Computed values

Task: estimate the HSE06+SOC result for holes in CsH5P2O6 (C2/c) (remark: The holes are so heavy that they may hop rather than move in bands, which the calculation assumes).
Answer: (S²σ/τ)_max at T = 300 K 11 ×10¹⁰ W/(m K² s), (S²σ/τ)_max at T = 600 K 15 ×10¹⁰ W/(m K² s) and (S²σ/τ)_max at T = 900 K 14 ×10¹⁰ W/(m K² s)

Task: estimate the r²SCAN result for the scandium cobalt phosphide Sc2CoP (Amm2).
Answer: AFM–PM transition temperature TN 258 K and velocity of the slowest spin waves 16 km/s

Q: What does r2SCAN+SOC give for intermetallic Ti3Fe2In (P4/mmm)?
A: The MAE per unit volume is -0.0054 MJ/m³ and the MAE is -0.0016 meV per magnetic atom.

Task: estimate the r²SCAN result for Sr2PtGa3 (Pmm2).
Answer: EFG tensor eigenvalue Vzz for Pt 29.3 ×10²¹ V/m² and ηQ(Pt) 0.52